monoclinic As4Ni3PdTiZr2 (space group #6); r²SCAN; ħω_p: 1.16 eV; Fermi-surface rms average of vF: 2.27 ×10⁵ m/s; bulk resistivity × electron mean free path: 92.9 ×10⁻¹⁶ Ω m²; lowest Drude plasma frequency: 0.99 eV; maximum plasma frequency: 1.30 eV; resistivity scaling figure of merit ρλ for the best axis: 72.8 ×10⁻¹⁶ Ω m²
Mg2Pt2ZnSi (space group Ibam); r²SCAN; ħω_p: 4.91 eV; Fermi-surface rms average of vF: 6.72 ×10⁵ m/s; bulk resistivity × electron mean free path: 14.9 ×10⁻¹⁶ Ω m²; lowest Drude plasma frequency: 3.94 eV; maximum plasma frequency: 5.61 eV; resistivity scaling figure of merit ρλ for the best axis: 11.4 ×10⁻¹⁶ Ω m²
hexagonal AuCuIrMg3Y3 (space group #174); r²SCAN; ħω_p: 3.43 eV; Fermi-surface rms average of vF: 3.33 ×10⁵ m/s; bulk resistivity × electron mean free path: 15.8 ×10⁻¹⁶ Ω m²; lowest Drude plasma frequency: 2.71 eV; maximum plasma frequency: 4.55 eV; resistivity scaling figure of merit ρλ for the best axis: 9.22 ×10⁻¹⁶ Ω m²
Ta6W3Ru (space group P21/m); r²SCAN; ħω_p: 4.75 eV; Fermi-surface rms average of vF: 5.30 ×10⁵ m/s; bulk resistivity × electron mean free path: 12.6 ×10⁻¹⁶ Ω m²; lowest Drude plasma frequency: 4.63 eV; maximum plasma frequency: 4.98 eV; resistivity scaling figure of merit ρλ for the best axis: 11.5 ×10⁻¹⁶ Ω m²
tetragonal Fe-Ni-Zn compound FeNi3Zn2 (space group #123); r²SCAN; ħω_p: 4.80 eV; Fermi-surface rms average of vF: 4.31 ×10⁵ m/s; bulk resistivity × electron mean free path: 10.6 ×10⁻¹⁶ Ω m²; lowest Drude plasma frequency: 4.51 eV; maximum plasma frequency: 4.94 eV; resistivity scaling figure of merit ρλ for the best axis: 9.26 ×10⁻¹⁶ Ω m²
ScPd4Ag (space group C2/m); r²SCAN; ħω_p: 4.40 eV; Fermi-surface rms average of vF: 5.73 ×10⁵ m/s; bulk resistivity × electron mean free path: 16.1 ×10⁻¹⁶ Ω m²; lowest Drude plasma frequency: 3.47 eV; maximum plasma frequency: 5.20 eV; resistivity scaling figure of merit ρλ for the best axis: 12.1 ×10⁻¹⁶ Ω m²
cubic barium indium niobium oxide (Ba4InNb3O12) (space group #229); r²SCAN; ħω_p: 1.66 eV; Fermi-surface rms average of vF: 2.29 ×10⁵ m/s; bulk resistivity × electron mean free path: 43.4 ×10⁻¹⁶ Ω m²; transport spin polarisation: 100 %
tetragonal Zr-Bi compound ZrBi2 (space group #140); r2SCAN+rVV10; ħω_p: 1.95 eV; Fermi-surface rms average of vF: 4.43 ×10⁵ m/s; bulk resistivity × electron mean free path: 59.8 ×10⁻¹⁶ Ω m²; lowest Drude plasma frequency: 1.73 eV; maximum plasma frequency: 2.33 eV; resistivity scaling figure of merit ρλ for the best axis: 42.6 ×10⁻¹⁶ Ω m²
orthorhombic BTe2Y5 (space group #55); r2SCAN+rVV10; ħω_p: 1.80 eV; Fermi-surface rms average of vF: 2.39 ×10⁵ m/s; bulk resistivity × electron mean free path: 38.5 ×10⁻¹⁶ Ω m²; lowest Drude plasma frequency: 1.55 eV; maximum plasma frequency: 2.05 eV; resistivity scaling figure of merit ρλ for the best axis: 29.6 ×10⁻¹⁶ Ω m²
Y3Ge2 (space group P4/mbm); r²SCAN; ħω_p: 2.32 eV; Fermi-surface rms average of vF: 3.02 ×10⁵ m/s; bulk resistivity × electron mean free path: 30.0 ×10⁻¹⁶ Ω m²; lowest Drude plasma frequency: 1.74 eV; maximum plasma frequency: 2.56 eV; resistivity scaling figure of merit ρλ for the best axis: 25.5 ×10⁻¹⁶ Ω m²
orthorhombic Rh-Bi compound RhBi2 (space group #58); r2SCAN+rVV10; ħω_p: 3.67 eV; Fermi-surface rms average of vF: 6.50 ×10⁵ m/s; bulk resistivity × electron mean free path: 24.4 ×10⁻¹⁶ Ω m²; lowest Drude plasma frequency: 3.18 eV; maximum plasma frequency: 4.48 eV; resistivity scaling figure of merit ρλ for the best axis: 16.0 ×10⁻¹⁶ Ω m²
hexagonal magnesium nickel aluminum germanide (Mg3NiAl3Ge2) (space group #189); r²SCAN; ħω_p: 4.30 eV; Fermi-surface rms average of vF: 8.34 ×10⁵ m/s; bulk resistivity × electron mean free path: 23.5 ×10⁻¹⁶ Ω m²; lowest Drude plasma frequency: 3.53 eV; maximum plasma frequency: 5.51 eV; resistivity scaling figure of merit ρλ for the best axis: 15.5 ×10⁻¹⁶ Ω m²
tetragonal lanthanum ruthenium germanide (LaRuGe) (space group #139); r²SCAN; ħω_p: 2.12 eV; Fermi-surface rms average of vF: 3.55 ×10⁵ m/s; bulk resistivity × electron mean free path: 42.1 ×10⁻¹⁶ Ω m²; lowest Drude plasma frequency: 1.76 eV; maximum plasma frequency: 2.28 eV; resistivity scaling figure of merit ρλ for the best axis: 38.6 ×10⁻¹⁶ Ω m²
orthorhombic Mn-Ag-Zn compound MnAg2Zn4 (space group #65); r²SCAN; ħω_p: 6.90 eV; Fermi-surface rms average of vF: 9.24 ×10⁵ m/s; bulk resistivity × electron mean free path: 10.8 ×10⁻¹⁶ Ω m²; lowest Drude plasma frequency: 6.71 eV; maximum plasma frequency: 7.02 eV; resistivity scaling figure of merit ρλ for the best axis: 10.4 ×10⁻¹⁶ Ω m²
Sc2PdPt (space group Fm-3m); r²SCAN; ħω_p: 6.11 eV; Fermi-surface rms average of vF: 6.66 ×10⁵ m/s; bulk resistivity × electron mean free path: 9.01 ×10⁻¹⁶ Ω m²
triclinic V-Ni-Pd compound VNi4Pd2 (space group #1); r²SCAN; ħω_p: 2.12 eV; Fermi-surface rms average of vF: 1.45 ×10⁵ m/s; bulk resistivity × electron mean free path: 18.7 ×10⁻¹⁶ Ω m²; lowest Drude plasma frequency: 1.81 eV; maximum plasma frequency: 2.52 eV; resistivity scaling figure of merit ρλ for the best axis: 15.0 ×10⁻¹⁶ Ω m²